| Crystal | System | Method | Remark | Thermodynamic threshold (T = 0 K) [eV] |
|---|---|---|---|---|
| the gas-phase dissociative ionization e⁻ + ReO2H → ReO2 + H⁺ + 2 e⁻ | - | B2GP-PLYP-D3(BJ)//ωB97X-D3(BJ) | not checked against measurements; a ground state's spin is unsure | 16.84 |
| the gas-phase ion-pair formation e⁻ + TiCl3(OMe) → TiCl3⁻ + OCH3⁺ (rearranged) + e⁻ | - | CCSD(T)//ωB97X-D3(BJ) | not checked against measurements; some of this molecule's thresholds have a large triples correction | 9.50 |
| Nb⁺ + Cl⁻ ion-pair channel in gas-phase electron–NbCl collisions | - | PBE0-D3(BJ)//ωB97X-D3(BJ) | not checked against measurements; an atom's spin-orbit lowering may be too small | 7.81 |
| SiF(NH2)2 + F⁺ + 2e⁻ channel in the electron ionization of gas-phase SiF2(NH2)2 | - | CCSD(T)//ωB97X-D3(BJ) | not checked against measurements | 24.45 |
| gas-phase dissociative ionization e⁻ + HNsBu2 → CH3CHNHCH(CH3)CH2CH3 + C2H5⁺ + 2 e⁻ | parent molecule: di-sec-butylamine | ωB97M-V//ωB97X-D3(BJ) | - | 11.32 |
| the gas-phase dissociative ionization e⁻ + BH2(OEt) → BH(OEt)⁺ + H + 2 e⁻ | - | r2SCAN-D4//ωB97X-D3(BJ) | not checked against measurements | 10.55 |
| gas-phase dissociative ionization e⁻ + BiMe2 → BiMe + CH3⁺ + 2 e⁻ | - | ωB97M-V//ωB97X-D3(BJ) | not checked against measurements | 11.55 |
| reaction MnO2Cl(g) + e⁻ → MnOCl(g) + O⁻(g) | - | r2SCAN-D4//ωB97X-D3(BJ) | not checked against measurements; a ground state's spin is unsure | 3.20 |
| production of OH⁻ plus PtO(OH) by dissociative attachment of a free electron to vapor-phase PtO(OH)2 | - | r2SCAN-D4//ωB97X-D3(BJ) | not checked against measurements | 0.71 |
| gas-phase dissociative electron attachment e⁻ + AlCpH2 → AlCpH⁻ (rearranged) + H | - | CCSD(T)//ωB97X-D3(BJ) | not checked against measurements | 2.16 |
| gas-phase dissociative electron attachment e⁻ + TeMe(NHMe) → TeMe⁻ + NHMe | - | ωB97M-V//ωB97X-D3(BJ) | not checked against measurements | 0.28 |
| gas-phase dissociative ionization e⁻ + SeMe(iPr) → Se(iPr) + CH3⁺ + 2 e⁻ | - | CCSD(T)//ωB97X-D3(BJ) | not checked against measurements | 12.45 |
| ion-pair production in the gas phase (e + TaCl4(OH) → TaCl3(OH)⁺ + Cl⁻ + e) | - | ωB97M-V//ωB97X-D3(BJ) | not checked against measurements | 6.94 |
| gas-phase dissociative ionization e⁻ + FeCp(CO) → Fe(CO)⁺ + Cp + 2 e⁻ | - | PBE0-D3(BJ)//ωB97X-D3(BJ) | not checked against measurements | 10.64 |
| gas-phase dissociative ionization e⁻ + AlMe3(C2H4) → AlMe2(C2H4)⁺ + CH3 + 2 e⁻ | - | ωB97M-V//ωB97X-D3(BJ) | not checked against measurements | 8.92 |
| the gas-phase dissociative electron attachment e⁻ + SiH3Et → SiH3 + C2H5⁻ | - | ωB97M-V//ωB97X-D3(BJ) | not checked against measurements | 3.87 |
| gas-phase dissociative ionization e⁻ + BMe(OtBu) → B(OtBu) + CH3⁺ + 2 e⁻ | - | r2SCAN-D4//ωB97X-D3(BJ) | not checked against measurements | 12.65 |
| the gas-phase dissociative electron attachment e⁻ + Htfac → CH3C(O)CHCCF3 + OH⁻ | parent molecule: trifluoroacetylacetone (enol) | ωB97M-V//ωB97X-D3(BJ) | not checked against measurements | 3.49 |
| the gas-phase dissociative electron attachment e⁻ + IrCp(SMe2) → Ir(SMe2)⁻ + Cp | - | B2GP-PLYP-D3(BJ)//ωB97X-D3(BJ) | not checked against measurements; a ground state's spin is unsure | 3.33 |
| dissociative electron attachment to gas-phase WCl3(OH) producing WCl3⁻ and OH | - | B2GP-PLYP-D3(BJ)//ωB97X-D3(BJ) | not checked against measurements | 2.49 |
| gas-phase dissociative electron attachment e⁻ + SnMe3(SiCl3) → SnMe3⁻ + SiCl3 | - | r2SCAN-D4//ωB97X-D3(BJ) | not checked against measurements | 1.25 |
| the gas-phase dissociative ionization e⁻ + MoPhCl5 → MoCl5⁺ + Ph + 2 e⁻ | - | ωB97M-V//ωB97X-D3(BJ) | not checked against measurements | 10.09 |
| the gas-phase ion-pair formation e⁻ + TiOI → TiI⁺ + O⁻ + e⁻ | - | ωB97M-V//ωB97X-D3(BJ) | not checked against measurements; unsure, as CCSD(T) disagrees | 12.31 |
| gas-phase dissociative ionization e⁻ + CH3CO → CMe + O⁺ + 2 e⁻ | parent molecule: acetyl radical | r2SCAN-D4//ωB97X-D3(BJ) | not checked against measurements | 21.63 |